Ti at the Σ5 (210)[001] symmetric tilt grain boundary in bcc Mo, 1.13 solute atoms per nm² by DFT (r2SCAN) (remark: this method missed its lab check; the solute's site lies off the boundary plane) -> segregation energy from its most stable site in bulk Mo (negative if bound) (most stable site) 0.04 eV